Computed values

Compound & Symmetry & System & Functional & Remark & Work function φ [eV] & observed \\
\hline
hcp Sn(10-11) surface & - & 10.2 Å film & WC & - & 4.23 & Sn (white tin, I41/amd): work function = 4.4 eV \\
Mg3 Pd1 Pt1(1 1 0) surface & Cmcm & 8.8 Å film & r2SCAN meta-GGA & - & 3.70 & - \\
S5 Ti1 & Cmcm & sheet, 3 layers & MS-PBEl & doubtful & 5.01 & - \\
As2 Au1 Hf6(10-10) surface & P-62m & 6.4 Å film & HSE06 hybrid DFT & - & 3.98 & - \\
Nb1 Ti1(1 1 0) surface & P4/nmm & 9.2 Å film & DFT-LDA & - & 4.71 & - \\
Ga2 La1 Pd1 Zn1(1 0 0) surface & I-4m2 & 6.5 Å film & DFT (PBEsol) & - & 3.71 & - \\
Cl1 Er1 H1 & R-3m & sheet, 1 layer & HSE06+D3(BJ) & doubtful & 3.02 & - \\
Co4Pt3 & I4/mmm & (001) surface, 12.5 Å film & r²SCAN+rVV10 & - & 5.58 & - \\
NbAu4 & R-3m & (10-11) surface, 10.0 Å film & DFT (PBEsol) & - & 4.94 & - \\
Cu4 Pt5 W1(1 1 0) surface & P4/mmm & 5.9 Å film & HSE06 hybrid DFT & - & 5.13 & - \\
Fe10 Si1 & - & (100) film, about 10 Å thick, with Ni for the outermost Fe & r2SCAN meta-GGA & - & 4.37 & - \\
Al2 Ba1 Pt2(1 0 0) surface & P4/nmm & 4.4 Å film & PBEsol+SOC & - & 3.12 & - \\
Cu1 Fe1 Sb1 & - & (11-20) film, about 8 Å thick, with Ag for the outermost Cu & HSE06 hybrid DFT & doubtful & 4.43 & - \\
Ca1 Ge2 Pd1 Pt1(1 0 0) surface & P4/nmm & 4.3 Å film & HSE06 hybrid DFT & - & 3.84 & - \\
Cl3 F1 K2 V1(0 1 0) surface & Immm & 12.2 Å film & DFT (PBEsol) & not the ground state & 2.77 & - \\
Ag2 Au3(1 1 0) surface & I4/mmm & 6.1 Å film & r²SCAN+SOC & - & 4.79 & - \\
Gd1 Te3 & Cmcm & sheet, 1 layer & rVV10 & - & 5.08 & - \\
Hg1 S2 Zr1(1 0 0) surface & C2/c & 12.4 Å film & BLYP & - & 4.45 & - \\
Bi2 Ge1 Zr6(10-10) surface & P-62m & 19.8 Å film & DFT (PBEsol) & - & 3.80 & - \\
In2 La2 Pd1(0 1 0) surface & C2/m & 4.0 Å film & HSE06 hybrid DFT & - & 3.36 & - \\
As2 Pd8 Sn1(1 0 0) surface & P-1 & 13.4 Å film & HSE06 hybrid DFT & - & 4.81 & - \\
Pd1 Sr2(0 0 1) surface & Pnma & 4.8 Å film & DFT-LDA & - & 1.16 & - \\
Cu1 Ni1 Sr2(11-20) surface & R3m & 4.2 Å film & HISS & - & 2.83 & - \\
Ba1 Ca1 O1 Sb2 Sr2(1 0 0) surface & I4mm & 7.4 Å film & DFT-LDA & - & 2.40 & - \\